DFT results

With LDA, we obtain for the (100) face of barium nickel germanide BaNiGe (Pnma, No. 62) (slab thickness = 11.7 Å) an average DOS within approximately ±0.2 eV of the Fermi level of 0.785 states/eV per atom.